Calculated properties

1. a free-standing (001) film of 6 cation layers cut from polar orthorhombic (Pca21) ZrO2, polar axis c, 1×2 cell, with 2 × (OH⁻ added on the positive face and H⁺ added on the negative face), doped with 2 La for Zr and 1 O vacancy per 53 Å² cell, dopants in the outermost cation layer at the polarization's positive face: one-shot HSE06 on r2SCAN+rVV10 orbitals and geometries (remark: not checked against measurements; sensitive to the arrangement of H; the k-mesh can miss a band edge) ionisation energy (polarization's positive face) 6.83 eV, ionisation energy (polarization's negative face) 6.24 eV, electron affinity (polarization's positive face) 1.90 eV, electron affinity (polarization's negative face) 1.30 eV, computed band gap (counting any surface states) 4.94 eV
2. the reactant complex of the gas-phase protolysis Hf(CH3O)3F + CH3OH → Hf(CH3O)4 + HF, singlet: ωB97M-V//ωB97X-D3(BJ) (remark: not checked against measurements) enthalpy at 298 K relative to the separated reactants -59.4 kJ/mol
3. 4H-silicon carbide, S–S defect pair (S_C–S_C), 4H polytype, charge 0, on the C site with 4 Si at 1.89 Å and the C site with 4 Si at 1.88 to 1.90 Å, atom: S with 4 Si at 2.12 to 2.43 Å, part of the defect: r²SCAN Bader charge of S (ground state) -1.58 e
4. bare Ta(110), Si atom (in C3H9Si; bonded to 3 C, and to 3 Ta of the surface) of reacted SiMe3Cl (split into C3H9Si (on Ta) and Cl (on Ta)), coverage 0.81 per nm²: r2SCAN ΔSCF on r2SCAN+rVV10 geometries (remark: not checked against measurements; other products may be lower) core-level Si 2p3/2 binding-energy shift (relative to Si bonded to 3 C and Cl in gaseous SiMe3Cl, after adding the adsorbate-free surface's work function) -2.26 eV, initial-state part of the Si 2p3/2 shift (relative to Si bonded to 3 C and Cl in gaseous SiMe3Cl, after adding the adsorbate-free surface's work function) 0.54 eV, final-state (screening) part of the Si 2p3/2 shift (relative to Si bonded to 3 C and Cl in gaseous SiMe3Cl, after adding the adsorbate-free surface's work function) -2.80 eV
5. amorphous indium gallium zinc oxide with an atomic ratio of In:Ga:Zn = 1:2:1, O atom (neighbours Ga at 1.81 Å (which has 4 O), Zn at 1.83 Å (3 O), Zn at 1.96 Å (4 O); 2.87 Å from the defect) at an O vacancy (charge +2; the missing O was bonded to 1 In, 1 Ga and 1 Zn; nearest metals Zn at 2.4 Å, Ga at 2.8 Å, In at 2.9 Å, Ga at 3.1 Å and Ga at 3.2 Å): r2SCAN with half a core hole (remark: such values missed their lab check; a learned potential made the glass) shift of the onset of the O K-edge absorption (relative to the same atom without the defect) -0.68 eV, shift of the centroid of the O K-edge absorption (relative to the same atom without the defect) -0.15 eV
6. 2H-aluminum nitride, Ca–Ti defect pair (Ca_Al–Ti_Al), energetically preferred configuration in each charge state: DD-r2SCAN (remark: not checked against measurements) relaxation volume (charge 0) 14.7 Å³, slope of the formation energy with tensile biaxial strain in the (001) plane (charge 0) -388 meV/%, slope of the formation energy with tensile strain under uniaxial stress along [100] (charge 0, minimum over orientations) -140 meV/%, slope of the formation energy with tensile strain under uniaxial stress along [100] (charge 0, maximum over orientations) -134 meV/%
7. aqueous conversion of [In(C6H6O7)(H2O)4]⁺ (pentagonal bipyramidal, singlet, ligand bound by 1 alcohol OH and 2 carboxyl O, protonated at carboxyl O and coordinated alcohol O) to [In(C6H6O7)(H2O)4]⁺ (octahedral, singlet, ligand bound by 1 alcohol O and 1 carboxyl O, protonated at carboxyl O ×2), ligand, in any protonation state: citrate: ωB97M-V/SMD//B3LYP-D4 with no outer waters (remark: not checked against measurements) standard Gibbs energy change at 25 °C -10.2 kJ/mol
8. hexagonal lanthanum oxide (P-3m1), Zr substituting for La (Zr_La), charge 0, spin 1/2, about Cs symmetry, nucleus: La with 7 O at 2.36 to 2.69 Å, 4.02 Å from the atom with the most spin, mean of 2 alike: DD-PBE0 on HSE06 geometries (remark: hardly checked against measurements for such a metal; this charge is never the stable one; the isotropic part lacks core polarization) isotropic ¹³⁹La hyperfine coupling a 13.0 MHz, axial ¹³⁹La hyperfine coupling b (A∥ = a + 2b) 0.63 MHz
9. amorphous InGaO_x (In/Ga = 1/1), In atom (bonded to 7 O; to 6 O without the defect; 3.56 Å from the defect) at an O vacancy with one H 3.2 Å away (charge -1; as H on metal; the missing O was bonded to 3 In and 1 Ga; the metals nearest to the vacant site are Ga at 1.7 Å, In at 1.8 Å, In at 2.5 Å, Ga at 3.6 Å and Ga at 3.7 Å): r²SCAN (remark: such values missed their lab check, which had only other elements; a learned potential made the glass; metals trap two of the electrons, and in HSE06 such forms are almost never as stable as charge +1) quadrupole coupling C_Q of ¹¹⁵In 221 MHz, field-gradient asymmetry η 0.67
10. gas-phase formation of ZrClF3 and BCl2F from ZrF4 and BCl3 via ligand exchange: r2SCAN-D4//ωB97X-D3(BJ) (remark: not checked against measurements) reaction enthalpy at 298 K -38.3 kJ/mol
11. Cu(111) clean surface, reaction Ni(CO)4 → Ni(CO)3* + CO* (dissociative adsorption), 0.88 nm² supercell: r2SCAN+rVV10 (remark: this method missed its lab check on barriers) activation barrier (from the adsorbed state) 0.08 eV, transition-state energy (relative to the separated reactants) -1.12 eV, reverse barrier 0.24 eV, overall barrier (largest rise from any state to a later one) 0.08 eV
12. wurtzite AlN with Y on 25% of the cation sites, with the dopants filling adjacent basal planes in turn, stress-free, Al36Y12N48 cell, uniform polarization reversal through the layered hexagonal structure: LDA (remark: not checked against measurements) switching barrier 270.7 meV per formula unit, energy of the reversed state relative to the start, with the dopants left in place 0.1 meV per formula unit
13. C (carbon) (Fd-3m), Al–vacancy defect pair (Al_C–V_C), charge -2, spin 1/2, about C2h symmetry, nucleus: C with 4 C at 1.52 to 1.56 Å, 1.52 Å from the atom with the most spin, mean of 4 alike: HSE06 isotropic ¹³C hyperfine coupling a -6.02 MHz, axial ¹³C hyperfine coupling b (A∥ = a + 2b) 1.62 MHz, net spin on the atom (in its Voronoi cell) 0.006 electrons, net s spin on the atom (in its PAW sphere) -0.001 electrons, net p spin on the atom (in its PAW sphere) 0.003 electrons
14. amorphous indium gallium zinc oxide with an atomic ratio of In:Ga:Zn = 5:1:6, O atom (bonded to 2 In and 2 Zn; 3.86 Å from the defect) at an O vacancy with one H 2.4 Å away (charge -1; as H on metal; the missing O was bonded to 1 In and 2 Zn; the metals nearest to the vacant site are Zn at 1.5 Å, Zn at 1.6 Å, In at 2.4 Å, Zn at 2.8 Å and Zn at 2.9 Å): r²SCAN (remark: not checked against measurements; a learned potential made the glass; it may ionize in a larger cell; metals trap two of the electrons, and in HSE06 such forms are almost never as stable as charge +1; without the cell's charged background, about 0.2 eV higher per unit of positive charge; with the core hole its sign may differ) initial-state O 1s binding-energy shift (relative to its element's mean in the defect-free film) -0.21 eV, initial-state O 1s binding-energy shift (relative to the same atom without the defect) 0.06 eV
15. Al in place of Si at the coincidence-lattice heterointerface of C54 TiSi2(001) and body-centred cubic Ta(110), 1.18 nm²/solute atom, surface cells 6:15, twist θ = 10.7°, ε(Ta) = 1.6% and 0.2%, a < b < c: r²SCAN (remark: not checked against measurements; an idealized interface, with no sites tried inside the Ta; the conductor would break within itself first) free-surface segregation energy from a substitutional site in bulk TiSi2 (negative if bound) (solute on the TiSi2 fracture surface) -0.69 eV
16. heavily Ti-doped Si3Ge (P-4m2) with 6.25% substitution on the Ge sublattice (7.5×10²⁰ cm⁻³), neutral dopants arranged periodically in an ordered alloy, fixed undoped r2SCAN cell, without spin-orbit interaction: TASK on r2SCAN geometries (remark: not checked against measurements) number of free carriers per dopant in the host's bands 0.00
17. an extra Ge atom in amorphous La2O3, charge +2, mean over cells: r²SCAN (remark: a learned potential made the glass; a saddle is unconfirmed) Bader charge of Ge (at the transition state of migration) 1.23 e, net spin moment (at the transition state of migration) 0.0 μB, distance from Ge to its nearest atom (at the transition state of migration) 1.81 Å, strain energy of the glass (at the transition state of migration) 6.23 eV
18. H2* + Cl* → HCl* + H* on Rh(211) (5.6 Cl/nm² precoverage), supercell area of 1.07 nm²: optB88-vdW//rev-vdW-DF2 (remark: not checked against measurements) reaction energy (each species adsorbed separately) 0.00 eV
19. rhombohedral Bi2Te3 (R-3m), B on Te's site, on the 6c site with 3 Bi + 2 Te neighbours at a mean 3.36 Å: r2SCAN+rVV10 with HSE06 band edges (remark: this method missed its lab check on levels) zero phonon line (electron capture at charge +4) 0.45 eV
20. transition state 3 for aqueous-phase rupture of the Si–N bond by HF in a SiF3-NHSiH3 cluster representing silicon nitride, 2 further explicit waters, etchant at 1 mol/L, associative path; at this point: Si-O forms: B3LYP-D4/C-PCM Si-N distance (bond to the leaving group) 1.929 Å, magnitude of the imaginary frequency 66 cm-1, Si-O distance (forming bond) 3.060 Å, angle between the forming bond and the bond to the leaving group 90 degrees
21. the reaction HCHO* → CH2* + O* on Ru(0001) precovered with 1.3 dmbd per nm², 1.59 nm² cell, dmbd: 2,3-dimethylbutadiene: r2SCAN+rVV10//rev-vdW-DF2 (remark: the same calculation in rev-vdW-DF2 missed its lab check on clean surfaces' barriers; any barrier to entering the layer is left out) energy of the transition state relative to the gas-phase reactant -0.69 eV
22. gaseous SeF5, name: selenium pentafluoride: G0W0@ωB97X-D3(BJ)//ωB97X-D3(BJ) (remark: not checked against measurements) binding energy of occupied level 7 (counted from the highest, with levels of like energy grouped) 17.8 eV, binding energy of occupied level 8 (counted from the highest, with levels of like energy grouped) 20.0 eV, binding energy of occupied level 9 (counted from the highest, with levels of like energy grouped) 20.4 eV, binding energy of occupied level 10 (counted from the highest, with levels of like energy grouped) 25.4 eV, binding energy of occupied level 11 (counted from the highest, with levels of like energy grouped) 25.9 eV, binding energy of occupied level 12 (counted from the highest, with levels of like energy grouped) 37.4 eV
23. single Cs atom on freestanding monolayer 1H-TaS2 with an O_S substitutional defect in the upper face: RPBE on rev-vdW-DF2 geometries (remark: not checked against measurements) barrier to pass through the sheet from where it lands (from above) 8.66 eV, barrier to pass through the sheet from where it lands (from below) 8.47 eV
24. Rh substituted for one Si atom 2.7 Å below the Si-terminated hexagonal MoSi2(10-11) surface: RPBE on rescaled rev-vdW-DF2 geometries (remark: the same calculation in rev-vdW-DF2 missed its lab check on pure metals) substitution energy (Rh taken from solid Rh, Si returned to solid Si) 0.85 eV, segregation energy (from the like site 4.5 Å deep, negative if this site is favored) -0.54 eV
25. IrO2 (iridium oxide) (P42/mnm), Sc diffusion via vacancies, on the Ir sublattice, in a pair with one Ir vacancy: optB86b-vdW on r2SCAN geometries (remark: not checked against measurements) solute-vacancy binding energy (positive if they attract) 0.02 eV
26. zinc-blende ZnS (F-43m), N on S's site, net spin 0 μB at charge +1 and 1 μB at charge 0: r²SCAN (remark: it has rearranged away from the named sites; one charge would lose its carrier to a band; this method missed its lab check) transition level above valence band (+1/0) -0.54 eV, transition level below conduction band (+1/0) 3.25 eV
27. amorphous GaZnO_x (Ga/Zn = 5/1), Ga atom (with a share of the trapped electrons; neighbours O at 1.90, 1.93 and 2.05 Å; nearest metal Ga at 2.49 Å; 1.74 Å from the defect) at an O vacancy (charge 0; the missing O was bonded to 3 Ga; nearest metals Ga at 1.5 Å, Ga at 1.7 Å, Ga at 2.4 Å, Ga at 3.1 Å and Ga at 3.4 Å): r²SCAN (remark: not checked against measurements; a learned potential made the glass; with the core hole its sign may differ) initial-state Ga 1s binding-energy shift (relative to its element's mean in the defect-free film) 0.20 eV, initial-state Ga 1s binding-energy shift (relative to the same atom without the defect) -0.15 eV
28. organosilica glass (SiCOH) with equimolar CH3 and Si (model composition Si22C22O33H66), one Cl2 molecule, at the limiting aperture of a single model cell, centered 2.22 Å from the closest atom of the undeformed glass, with a nearest contact of 2.73 Å from diffusant Cl to network H: PBE0-D3(BJ) on r2SCAN+rVV10 geometries (remark: not checked against measurements; the glass is a bond-switching model; for the intact gas, which may also react with the glass; what the saddle joins is unconfirmed; the barrier is only a lower bound for its path; a lower path may be missing) barrier to permeation (highest point of the easiest path through the glass, relative to the free gas) 0.09 eV, barrier to diffusion (highest point of the easiest path through the glass, relative to the lowest site) 0.37 eV
29. diamond cubic Si (Fd-3m), Zn on Si's site next to interstitial F, in its lowest form at each charge: HSE06 (remark: the spin is unsure) change in formation energy at a hydrostatic volume change of -1.5% (charge +1, Fermi level at the valence band top) 153 meV, change in formation energy at a hydrostatic volume change of +1.5% (charge +1, Fermi level at the valence band top) -151 meV, change in formation energy at +1% strain under uniaxial stress along [110] in the most favourable orientation (charge +1, Fermi level at the valence band top) -71 meV
30. single Y impurity in hydrogenated a-SiC with 42% H, charge state q = 0, lowest-energy site per supercell, averaged over supercells: r2SCAN+rVV10 on r2SCAN geometries (remark: not checked against measurements; the glass is a bond-switching model; charge or spin leaves the guest in some cells) solution energy (against bulk Y) 0.47 eV, solution energy (against a free Y atom) -3.86 eV
31. gaseous Hf(SiH3)(NMe2)3, name: tris(dimethylamido)(silyl)hafnium: ωB97X-D3(BJ) Hirshfeld charge on the Hf atom 0.59 e, Hirshfeld charge on the silyl ligand -0.26 e, Hirshfeld charge on each dimethylamido ligand -0.11 e
32. amorphous In-Zn oxide (In:Zn = 1:2), In atom (bonded to 5 O and 1 H; to 6 O without the defect; 1.96 Å from the defect) at an O vacancy holding one H (charge -1; as H on metal; the missing O was bonded to 2 In and 2 Zn; nearest metals Zn at 1.9 Å, In at 2.1 Å, In at 2.3 Å, Zn at 2.7 Å and Zn at 3.2 Å): r²SCAN (remark: such values missed their lab check, which had only other elements; a learned potential made the glass; it may ionize in a larger cell; metals trap two of the electrons, and in HSE06 such forms are almost never as stable as charge +1) quadrupole coupling C_Q of ¹¹⁵In -109 MHz, field-gradient asymmetry η 0.81